Formula, Symmetry, Case, Functional, Remark, Result
underdense amorphous InGaZnO4 of density 5.24 g/cm³, -, "O atom (bonded to 1 In and 2 Ga; 2.55 Å from the defect) at an O vacancy holding one H (charge -1; as H on metal; the missing O was bonded to 2 Ga and 1 Zn; nearest metals Ga at 1.4 Å, Ga at 1.4 Å, Zn at 1.9 Å, Ga at 3.8 Å and In at 3.8 Å)", r2SCAN, "not checked against measurements; a learned potential made the glass; metals trap two of the electrons, and in HSE06 such forms are almost never as stable as charge +1; without the cell's charged background, about 0.2 eV higher per unit of positive charge; with the core hole its sign may differ", initial-state O 1s binding energy relative to the average for oxygen in the defect-free film 0.02 eV; defect-induced initial-state shift in the O 1s binding energy of the same atom -0.15 eV
second transition state in the aqueous cleavage of the Si-O bond of Si(OH)3-OSi(OH)3 (a cluster model of SiO2) by water (helped by H2PO4⁻), -, "3 further explicit waters, etchant at 1 mol/L, associative path; at this point: Si-O breaks and H transfer", B3LYP-D4/C-PCM, -, length of the Si–O bond to the leaving group 1.892 angstrom; magnitude of the imaginary vibrational frequency 641 cm-1
"H-Si(100) surface (2×1, 1 H on each dimer atom)", -, "etch step (*Si)2(*SiH)SiF + HF(g) + H2O(g) → (*Si)2SiF2 + *SiH2 + H2O(g) (HF breaking the Si-Si dimer bond, with H2O as the proton's relay; biaxially strained by -2%), computational cell spanning 1.14 nm² in the surface plane", transition-state theory on r2SCAN+rVV10, this method missed its lab check on barriers, log10(k/s⁻¹) for barrier crossing from the adsorbed state at 25 °C -5.8; log10(k/s⁻¹) for barrier crossing from the adsorbed state at 250 °C 1.4; log10(k/s⁻¹) for barrier crossing from the adsorbed state at 600 °C 5.1
chlorine atom replacing sulfur in a free-standing GaS monolayer, -, -, rev-vdW-DF2, "a lower bound, as the guest's own compounds aren't counted; not checked against measurements", "E_form of the neutral defect, Ga-rich, Cl reference: Cl2 gas -0.22 eV; E_form of the neutral defect, S-rich, Cl reference: Cl2 gas 1.06 eV"
the reaction MoHCl3* → MoCl3* + H* on Mo(110), -, -, r2SCAN+rVV10//rev-vdW-DF2, this method puts whole depositions too far uphill, ΔrE for separately adsorbed species 0.50 eV
cyclo[CCCH2CH2CCHCH2CH]* → cyclo[CCCH2CH2CCCH2CH]* + H* on Ir(111), -, -, rev-vdW-DF2, this method missed its lab check, activation energy from the adsorbed reactant 0.69 eV
amorphous In-Ga-Zn oxide (In:Ga:Zn = 1:2:1), -, "In atom (bonded to 5 O at 2.09 to 2.24 Å), defect-free, quenched sample 3", r2SCAN with semicore states, "such values missed their lab check, which had only other elements; a learned potential made the glass", ¹¹⁵In nuclear quadrupole coupling constant (C_Q) 243 MHz
electron-induced dipolar dissociation of gaseous InHCl2 into H⁻ and InCl2⁺, -, -, ωB97M-V//ωB97X-D3(BJ), not checked against measurements, thermodynamic threshold energy at 0 K 10.22 eV
"aminated monoclinic HfO2(001), with 3.8 bridging NH2 and 3.8 bridging OH per nm², after replacing 1.9 NH2 per nm² by Br", -, 1.05 nm² cell, r2SCAN+rVV10, "a rebuilt layer, which a real surface needn't reach; the starting surface has a lower form", "N_broken (back bonds, per cell) 2"
"bare, unpassivated (110) RuAl", -, "surface Ru atom (bonded to 6 Al and 4 Ru, and to C of the adsorbate; 0.1 Å above the adsorbate-free surface's top heavy atom; one of 2 alike) beside intact adsorbed CH2, surface concentration Γ = 1.00 nm⁻²", RPBE ΔSCF on r2SCAN+rVV10 geometries, "its lab check passed, but had no case like this", Ru 3d5/2 CLS relative to the substrate component 0.27 eV
divanadium nitride, "P-31m, no. 162", "Cu diffusing by the vacancy mechanism, occupying the V lattice site, associated with a missing V atom", PBEsol on r2SCAN geometries, the same calculation in r2SCAN missed its lab check, diffusion activation energy at constant vacancy concentration 2.51 eV
(111)-oriented germanium in which every top surface atom carries one Cl atom, -, "etch step (*Ge)3GeCl + HF(g) → (*Ge)2GeClF + *GeH (HF breaking the Ge-Ge back bond), computational cell spanning 1.25 nm² in the surface plane", HSE06-D3(BJ)//r2SCAN+rVV10, r2SCAN+rVV10 missed its lab check on barriers, activation energy from the adsorbed state 2.57 eV; transition state energy ETS referenced to the free reactants 2.43 eV; activation energy of the reverse reaction 1.28 eV
amorphous In2O3, -, "In atom (neighbours O at 2.13, 2.15, 2.16 and 2.17 Å; H at 1.89 Å; nearest metal In at 3.25 Å; 1.89 Å from the defect) at an O vacancy holding two H (charge 0; as two H on metals; the missing O was bonded to 4 In; nearest metals In at 2.1 Å, In at 2.4 Å, In at 2.7 Å, In at 2.8 Å and In at 3.5 Å)", r2SCAN, "such values missed their lab check, which had only other elements; a learned potential made the glass; includes a lasting rearrangement of the glass", ¹¹⁵In nuclear quadrupole coupling constant (C_Q) 232 MHz; asymmetry ηQ of the quadrupole coupling tensor 0.35
single interstitial Y atom in a-Si3N4, -, mean of per-cell minimum-energy sites, r2SCAN, not checked against measurements; a learned potential made the glass; the guest binds to a flaw of the glass in some cells; an electronic state is unsure; charge or spin leaves the guest in some cells, trap level Et − Ev (+/0) 2.27 eV
amorphous TiO2 with 4.1×10¹⁴ OH/cm², -, "reaction OH* + aniline → NHPh* + H2O, cell footprint 1.46 nm²", rev-vdW-DF2//r2SCAN+rVV10, not checked against measurements; one patch of a glass that a learned potential made, "reaction energy with the products still adsorbed, referenced to the separated reactants -0.63 eV; ΔE, separated reactants → separated products 0.08 eV; desorption energy E_des of the gas-phase product 0.71 eV"
tantalum nitride, "P-6m2, no. 187", "Cu diffusing by the vacancy mechanism, occupying the Ta lattice site, associated with a missing Ta atom", r2SCAN, not checked against measurements; activation energies built on it missed their lab check, "Em in the (001) plane 2.97 eV; upper bound on the barrier to 3D long-range migration, Em 4.55 eV; highest saddle-point energy for solute jumps, relative to the most stable solute–vacancy pair 1.05 eV"
solid-state Al(C7H13N)Cl2H whose C7H13N unit is written C1CN2CCC1CC2 in SMILES, -, "molecular crystal, space group P21/c, hypothetical packing copied from the Ga analogue", r2SCAN-D4//rev-vdW-DF2, "the same calculation in rev-vdW-DF2 missed its lab check on differences between like compounds; melting and decomposition are ignored; this method overstates metal-organics' vapor pressures, on average over tenfold", decadic logarithm of the saturation pressure p_sat in Pa at 25 °C -1.5; decadic logarithm of the saturation pressure p_sat in Pa at 100 °C 1.8; decadic logarithm of the saturation pressure p_sat in Pa at 150 °C 3.4; decadic logarithm of the saturation pressure p_sat in Pa at 200 °C 4.6; T_subl at p_sat = 1 Torr 382 K
Ru(EtCp)2 adsorbed on Ru(0001) precovered with 7.5 NH per nm², -, 1.59 nm² of surface per periodic cell, r2SCAN+rVV10//rev-vdW-DF2, the same calculation in rev-vdW-DF2 missed its lab check on clean surfaces, adsorption energy ΔE_ads (exothermic negative) -1.32 eV
amorphous Al2O3 with 7.2×10¹⁴ OH/cm², -, "reaction O-H* + butanal → O-(butanal·H)*, cell footprint 1.11 nm²", HSE06-D3(BJ)//r2SCAN+rVV10, r2SCAN+rVV10 missed its lab check on barriers; includes a surface proton's move; one patch of a glass that a learned potential made; other bonds change too; the slab has a lower form, activation barrier from the adsorbed state 1.03 eV
gas-phase reaction GaF3(NH2Me) → GaF3 + MeNH2, -, -, ωB97M-V//PBE0-D3(BJ), this method missed its lab check, "BDE_298 166.2 kJ/mol; ΔG (298 K, 1 bar) 122 kJ/mol; ΔG (500 K, 1 bar) 91 kJ/mol; ΔG (700 K, 1 bar) 61 kJ/mol"
amorphous SiO2 surface with Si-CH3 species at an areal density of 4.1 nm⁻², -, "F atom (in a molecule with no bond to the surface; bonded to C; one of 3 alike) of intact adsorbed CF3COOH, surface concentration Γ = 0.69 nm⁻²", r2SCAN ΔSCF on r2SCAN+rVV10 geometries, "its lab check passed, but had no case like this; one small patch, and a learned potential made the glass", "EB(F 1s) (adsorbate-free surface E_vac = 0, calibrated to one experimental line) 693.42 eV"
interstitial H near the interface of amorphous HfO2 on amorphous InGa3Zn2O8, -, "3.8 Å into the amorphous HfO2 from interface 2, bonded to 1 O at charge +1, bonded to 3 Hf at charge -1, Fermi level at the VBM of amorphous InGa3Zn2O8, against H2 molecules", HISS, one site in one model; includes a wider rearrangement of the stack; not checked against measurements, defect formation energy in charge state -1 4.79 eV
splitting of a free MoClBr3 molecule into neutral MoBr3 and Cl fragments, -, -, r2SCAN-D4//ωB97X-D3(BJ), not checked against measurements, BDE at 0 K 3.70 eV
the gas-phase reaction Al(N(CH3)2)2I → AlH(N(CH3)2)I + CH3NCH2, -, -, optB88-vdW//PBE0-D3(BJ), not checked against measurements, enthalpy of reaction at 298 K 153.1 kJ/mol
"gallium zinc oxide (amorphous, 5 Ga per 1 Zn)", -, O atom (of those within 4 Å) whose 1s level changes most at an O vacancy (charge 0), r2SCAN ΔSCF, not checked against measurements; a learned potential made the glass, "O 1s ⟨ΔEb⟩ over 7 sites (zero at the mean O binding energy of the film without defects) -0.61 eV; O 1s chemical shift with respect to the average O 1s binding energy in the defect-free film, lowest of 7 sites -1.35 eV; XPS binding-energy shift of O 1s from the oxygen average in the defect-free film (highest value among 7 sites) -0.04 eV; 1-standard-deviation spread of the O 1s XPS chemical shift over 7 sites 0.53 eV"
β-Si3N4(0001) functionalized with NH2 at 6.0/nm² and NH at 6.0/nm², -, "band of the antisymmetric N-H stretch of weakly hydrogen-bonded NH2 bonded to Si (5 modes per cell) at the reacting site before the step N-H* + Hf(NEtMe)4 → N-Hf(NEtMe)3* + HNEtMe, cell covering 1.5 square nanometres", r2SCAN+rVV10, -, mean internuclear distance r of the bonds taking part in the stretch 1.011 angstrom; longitudinal interatomic force constant (Cartesian IFC) of the bond 41.8 eV/Å²; dHB(H···N) 2.24 angstrom
dissociative electron attachment to gas-phase LaCl3(OH2) yielding Cl⁻ and LaCl2(OH2), -, -, PBE0-D3(BJ)//ωB97X-D3(BJ), not checked against measurements, thermodynamic threshold energy at 0 K 1.93 eV
"Sb_Mo in Mo3Si(110) (Si-terminated, site depth 2.4 Å)", -, -, rev-vdW-DF2, "this method missed its lab check on pure metals; metastable, as a structure with a displaced host atom lies over 1 eV lower", "substitutional incorporation energy (Sb source: gaseous SbH3 minus 3/2 H2, Mo sink: crystalline Mo) 1.68 eV; solute segregation energy (zero at the corresponding site 4.1 Å deep, negative where this site is more stable) 0.11 eV"
O_i in a-In-Ga-Zn-O (In:Ga:Zn = 10:1:1), -, -, r2SCAN, "a learned potential made the glass; not checked against measurements, and a related check on crystals missed", standard deviation among sites of the thermodynamic charge transition level (0/-2) 0.17 eV; site-to-site standard deviation of the charge transition level ε(0/-2) relative to the VBM 0.17 eV
reaction BCl(AsH3)⁺(g) → BCl⁺(g) + AsH3(g), -, -, ωB97M-V//ωB97X-D3(BJ), not checked against measurements, energy change on dissociation at 0 K 2.56 eV
Sr-doped polar orthorhombic HfO2 (Pca2₁) with Sr on 3.12% of cation sites and charge-compensating vacancies on 1.56% of O sites, -, "(111) layer under equibiaxial strain of -3%, one Hf31SrO63 special quasi-random cell, domain-wall-free switching through Pbcm with oxygen displaced across the cation layers", r2SCAN, not checked against measurements, "energy barrier to polarisation reversal, ΔEb 142.9 meV per formula unit; ΔE between final and initial polarization states, E_final − E_initial, with dopants kept on their original sites -2.4 meV per formula unit; Psp (half the switching charge along c) 64.7 μC/cm2"
"Sb_i in CDO (SiCOH), CH3/Si = 2/3", -, "defect charge 0, ensemble average over cells", r2SCAN, the glass is a bond-switching model, atoms-in-molecules charge of Sb in the pre-migration state 0.43 e; net magnetic moment (spin) before the hop 1 μB; nearest-neighbor distance of Sb in the initial state of migration 2.06 angstrom; strain energy of the glass in the initial state of migration 4.37 eV